Formula	Symmetry	Theory	Result
BiSr2I	Imma	PBEsol	formation energy -1.31 eV/atom
monoclinic NbAlO4	-	HSE06	computed band gap 5.22 eV